wurtzite GaN alloyed with Be and Sn at 16.7% and 16.7% of the cation sites, respectively, stress-free, one quasi-random Ga32Be8Sn8N48 cell by r²SCAN+rVV10 => density 6.033 g/cm³, effective polar phonon frequency (perpendicular to c) 531 cm-1, effective polar phonon frequency (along c) 511 cm-1
TiC (space group Fm-3m, no. 225), random distribution of Cl on the C sublattice, 5.8 per 100 lattice sites, or 12% of the C sites by DFT-PBEsol => density 4.94 g/cm³, volume change from the perfect crystal with as many sites (uncertain by 0.5 points or more) 6.0 %
solid In(Me)3, molecular crystal, space group R3 by rev-vdW-DF2 => density 1.762 g/cm³, lattice constant a 22.079 Å, lattice constant c 6.426 Å, lowest optical phonon wavenumber at Γ 25 cm-1
polar orthorhombic Hf0.5Zr0.5O2 (space group Pca2_1) with 6.25% of the cations replaced by La and 6.25% by P, stress-free, one quasi-random Hf14Zr14La2P2O64 cell by r²SCAN+rVV10 (remark: the polar phase is strongly distorted; a more distorted form of the stress-free polar phase is lower) => density 7.740 g/cm³, effective polar phonon frequency 221 cm-1
polar orthorhombic (Pca21) Hf0.5Zr0.5O2 with Gd on 12.5% of the cation sites and Nb on 12.5% of the cation sites, stress-free, one quasi-random Hf12Zr12Gd4Nb4O64 cell by r²SCAN+rVV10 => density 8.007 g/cm³, effective polar phonon frequency 287 cm-1
charge-compensated Gd-doped tetragonal HfO2 (P42/nmc) with Gd on 12.5% of cation sites and vacancies on 3.12% of O sites, clamped to the polar phase's (111) plane at +2% biaxial strain, in its own lowest orientation, one quasi-random Hf28Gd4O62 cell by r²SCAN+rVV10 (remark: the tetragonal cell is distorted, and is tetragonal only on average) => density 10.011 g/cm³, effective polar phonon frequency 228 cm-1
tetragonal (P42/nmc) ZrO2 with Dy on 6.25% of the cation sites and compensating vacancies on 1.56% of the O sites, stress-free, one quasi-random Zr30Dy2O63 cell by r²SCAN+rVV10 => density 6.260 g/cm³, effective polar phonon frequency 226 cm-1
monoclinic P21/c Hf0.5Zr0.5O2 with 6.25% cation-site Al doping and 1.56% of O sites vacant for charge compensation, clamped to the polar phase's (001) plane at -2% biaxial strain, in its own lowest orientation, one quasi-random Hf15Zr15Al2O63 cell by r²SCAN+rVV10 => density 7.935 g/cm³, effective polar phonon frequency 355 cm-1